First-principles data

Calculations on interstitial Ta in MgZnO2 (Pmc21) (an ordered alloy) with DD-RSH-CAM (remark: the guest may have taken a host atom's site; this charge state isn't settled) yield a nearest-neighbor Ta-O distance (charge state +3) of 1.82 Å.

With HSE06, we obtain for the Ta_{i} defect in HfZrO4 (hafnium zirconium oxide) (P-1) (ordered phase of the alloy) a nearest-neighbor Ta-O distance (charge state 0) of 2.05 Å.